Simulation summary

ZnF$_{2}$(110) covered by Rh(111) by r2SCAN+rVV10 -> metal–substrate distance 2.08 Å
Sr$_{2}$NBr(10-14)/SiC(110) (F-43m) interface by r2SCAN+rVV10 with HSE06 band edges -> barrier height for holes going from Sr$_{2}$NBr to SiC -0.28 eV, barrier height for electrons going from SiC to Sr$_{2}$NBr 0.37 eV
Ba$_{2}$Bi$_{2}$O$_{5}$(10-1) on top of tetragonal PbTiO$_{3}$(100) by r2SCAN+rVV10 -> work of interfacial separation 1.33 J m⁻², minimum interfacial distance 1.84 Å, dipole-induced potential shift at the interface -1.95 eV
IrO$_{2}$(100) on top of V$_{2}$AlC(0001) by r2SCAN+rVV10 -> work of interfacial separation 5.69 J m⁻², minimum interfacial distance 1.85 Å, contact potential 1.21 eV
a-Zr$_{0.8}$Zn$_{0.2}$O$_{1.8}$ deposited on GaN by r2SCAN meta-GGA (remark: a learned potential made the glass) -> ρ (insulator) 5.345 g/cm^3, optical dielectric constant of the insulator 4.417
OsB$_{2}$ contact to GaP(001) by r2SCAN with HSE06 band edges (remark: this method failed its lab check) -> Schottky barrier to the conduction band 1.25 eV, Schottky barrier to the valence band 0.98 eV
Be contact to AlN(10-10) by r2SCAN meta-GGA -> interface energy 2.41 J m⁻²
corundum-structured Al$_{2}$O$_{3}$(11−20) covered by Ir(001) by r2SCAN+rVV10 (remark: this method failed a lab check: a work of adhesion's change between two substrates) -> work of separation (WoS) 1.96 J m⁻², min(W$_{sep}$, 2γ_metal) 1.96 J m⁻², wetting angle 117 deg
ZnSnSb$_{2}$(110)/CdZnTe$_{2}$(112) [zincblende (110)] interface, coincidence cell 2 by r2SCAN+rVV10 with HSE06 band edges (remark: not checked against measurements) -> barrier height for holes going from ZnSnSb$_{2}$ to CdZnTe$_{2}$ 0.74 eV, barrier height for electrons going from CdZnTe$_{2}$ to ZnSnSb$_{2}$ -0.43 eV
P63/mmc Co(0001) on P-62m NaO(10-10) by r2SCAN+rVV10 -> minimum interfacial distance 1.96 Å, dipole-induced potential shift at the interface 3.72 eV
RuB$_{2}$ contact to InGaP$_{2}$(001) by r2SCAN meta-GGA -> interface energy 1.15 J m⁻²
Ca-terminated CaZrO$_{3}$(010) covered by Tl(0001) by r2SCAN+rVV10 (remark: this method failed a lab check: a work of adhesion's change between two substrates) -> work of separation (WoS) 0.58 J m⁻², min(W$_{sep}$, 2γ_metal) 0.58 J m⁻², wetting angle 76 deg
Gd$_{2}$Ti$_{2}$O$_{7}$(100) on top of MgSiN$_{2}$(010) by r2SCAN+rVV10 -> work of interfacial separation 1.75 J m⁻², minimum interfacial distance 1.72 Å, dipole-induced potential shift at the interface -1.42 eV
MoSe$_{2}$(0001) on top of Na$_{2}$HgO$_{2}$(001) by r2SCAN+rVV10 -> work of interfacial separation 0.32 J m⁻², minimum interfacial distance 2.99 Å, dipole-induced potential shift at the interface 0.58 eV
InTe(111)/hexagonal MoS$_{2}$(0001) interface by r2SCAN+rVV10 with HSE06 band edges (remark: this method failed a lab check: a barrier's change between two metals on one substrate) -> Schottky barrier to the conduction band 0.36 eV, Schottky barrier to the valence band 1.08 eV
LaScO$_{3}$(010) covered by Zn(0001) by r2SCAN+rVV10 -> metal–substrate distance 2.07 Å
vertical HfS$_{2}$/Cu$_{2}$WS$_{4}$ heterostructure of monolayers by r2SCAN+rVV10 with HSE06 band edges (remark: this method failed a lab check: barrier for holes) -> barrier height for holes going from Cu$_{2}$WS$_{4}$ to HfS$_{2}$ 0.503 eV
Nb$_{5}$N$_{6}$(0001) on top of ScGe$_{2}$(010) by r2SCAN+rVV10 -> work of interfacial separation 2.55 J m⁻², minimum interfacial distance 2.73 Å, contact potential -1.66 eV
NiZn contact to ZnTe(001) by r2SCAN with HSE06 band edges (remark: this method failed its lab check) -> Schottky barrier to the conduction band 1.21 eV, Schottky barrier to the valence band 0.74 eV
Pb0.5Sr0.5TiO3/KNbO3 heterostructure, (001) orientation, at the in-plane lattice constant of Pb0.5Sr0.5TiO3 by a dielectric-dependent hybrid+SOC -> barrier height for holes going from Pb0.5Sr0.5TiO3 to KNbO3 1.022 eV, calculated band gap of Pb0.5Sr0.5TiO3 2.560 eV, calculated band gap of KNbO$_{3}$ 2.966 eV
TiCu$_{2}$Al contact to 4H-SiC(000-1) by r2SCAN with HSE06 band edges (remark: this method failed its lab check) -> Schottky barrier to the conduction band 1.51 eV, Schottky barrier to the valence band 1.62 eV
vertical GeH/PtTeSe heterostructure of monolayers by r2SCAN+rVV10 with HSE06 band edges (remark: this method failed a lab check: barrier for holes) -> barrier height for holes going from PtTeSe to GeH -0.527 eV
baddeleyite-structured ZrO$_{2}$(001) covered by Cr(110) by r2SCAN+rVV10 -> metal–substrate distance 1.48 Å
R3m BaTiO3(11-20) on P63/mmc CuScO2(11-22) by r2SCAN+rVV10 -> work of interfacial separation 1.76 J m⁻², minimum interfacial distance 1.88 Å